Simulation summary

calcium phosphide (Ca3P4) [Fdd2] was studied in PBE+D3(BJ) (remark: doubtful), where its me* equals 0.46 mₑ.